Q: What does DFT-r2SCAN give for Ba2Pt2In3 [C2/m]?
A: The formation energy is -0.75 eV/atom.

Q: What does r²SCAN+rVV10 give for Au1 Sr1 Te3 V1 [P21/m]?
A: The formation energy is -0.83 eV/atom.

Task: estimate the DFT-r2SCAN result for F1 O1 Sc1 [Fddd].
Answer: formation energy -4.04 eV/atom

Task: estimate the r²SCAN+rVV10 result for FrCu2IBr2 [P21/m].
Answer: formation energy -0.87 eV/atom

Task: estimate the DFT-r2SCAN result for Ag1 In5 Rh4 [P4/mmm].
Answer: formation energy -0.40 eV/atom

Task: estimate the DFT-r2SCAN result for Sc5RhAu4 [P4/mmm].
Answer: formation energy -0.89 eV/atom

Task: estimate the DFT-r2SCAN result for Fe1 Nb1 P1 [P21/m].
Answer: formation energy -0.76 eV/atom

Q: What does DFT-r2SCAN give for Co1 Rh2 Te2 [Ibam]?
A: The formation energy is -0.17 eV/atom.

Task: estimate the DFT-r2SCAN result for As2 Fe1 Ta6 [P-62m].
Answer: formation energy -0.29 eV/atom

Task: estimate the r²SCAN+rVV10 result for Mg1 Pu1 Rb1 Se3 [Cmcm].
Answer: formation energy -1.67 eV/atom

Task: estimate the DFT-r2SCAN result for Ga1 Ni1 Pt1 Y1 [P63mc].
Answer: formation energy -0.84 eV/atom

Q: What does DFT-r2SCAN give for Ba1 Ca2 La1 Pt1 [P4/mmm]?
A: The formation energy is -0.51 eV/atom.

Task: estimate the DFT-r2SCAN result for Nb1 Se2 Sn1 [P-6m2].
Answer: formation energy -0.76 eV/atom

Q: What does DFT-r2SCAN give for K2Pd(CO3)2 [C2/m]?
A: The formation energy is -1.55 eV/atom.

Task: estimate the DFT-r2SCAN result for Ac1 Nb1 O6 Ra2 [C2/m].
Answer: formation energy -3.19 eV/atom

Q: What does DFT-r2SCAN give for Cs2SrCu2H6 [R-3m]?
A: The formation energy is -0.23 eV/atom.